{"compound": "WCr₄Pt", "space_group": "F4̄3m", "method": "r²SCAN", "imaginary part of the interband dielectric function at 3 eV": 22, "imaginary part of the interband dielectric function at 5 eV": 15}